DFT results

formula & space group & case & functional & remark & result & measured \\
\hline
Ge5STe4 & I4/mmm & - & PET-OMAD-S (machine-learned potential) & - & formation energy -0.09 eV/atom & - \\
Ga$_{3}$As$_{2}$Sb & P3m1, No. 156 & - & PET-OMAD-S (machine-learned potential) & - & shear modulus (Hill average) 34.08 GPa; Young's modulus (Hill average) 85.11 GPa; elastic constant C11 106.6 GPa; elastic constant C12 33.13 GPa; elastic constant C13 27.90 GPa; elastic constant C33 116.8 GPa & - \\
BaNiS2 & P4/nmm & +2% uniaxial strain along [110] & DFT-PBEsol & doubtful & density of states within about 0.2 eV of the Fermi level 0.506 states/eV per atom & - \\
zinc-blende GaN & F-43m, No. 216 & - & HSE06@PBE & - & computed band gap 2.73 eV & band gap = 3.3 eV (zincblende, 0 K, direct) \\
RuCo$_{2}$Cu & Cm, No. 8 & - & DFT-PBE & - & lattice constant a 8.605 Å; lattice constant b 2.549 Å; lattice constant c 4.467 Å; density 9.752 g/cm³; mean distance to the nearest neighbour 2.515 Å; β of the conventional cell 100.9 ° & - \\
Hf$_{3}$CN$_{2}$ & Immm, No. 71 & - & DFT-PBEsol & - & formation energy -1.72 eV/atom & - \\
HfZr$_{2}$Nb$_{2}$N$_{5}$ & R3m, No. 160 & - & DFT-PBE & without LO-TO splitting & highest zone-center phonon 520 cm-1 & - \\
Fe$_{2}$CoCu & Pmmm, No. 47 & - & DFT-PBEsol & - & volume 11.0 Å³/atom & - \\